Computed values

compound & system & functional & remark & log10 of the uptake rate ratio, surface-oxidized TiN versus HfO$_2$, 150 °C & log10 of the uptake rate ratio, surface-oxidized TiN versus HfO$_2$, 250 °C & log10 of the uptake rate ratio, surface-oxidized TiN versus HfO$_2$, 350 °C \\
\hline
TiN(111) with a monolayer of O occupying the next N sites and an H:O ratio of 1:3 in that layer, versus amorphous HfO$_2$ with 6.7 OH per nm² & initial uptake of tetrakis(dimethylamido)hafnium after the inhibitor bis(dimethylamino)dimethylsilane (100 Pa; a layer with a one-molecule gap in each cell wherever it stays), precursor gas at 10 Pa & transition-state theory on rev-vdW-DF2//r²SCAN+rVV10 (no better than guessing on published processes) & this method missed its lab check on sticking probabilities; first steps on ideal surfaces, not a film's selectivity; one patch of a glass that a learned potential made; this approach missed its lab check on selectivity; uptake on HfO2 may be too high; uptake on oxidised TiN is rough & 0.0 & 0.0 & 0.3 \\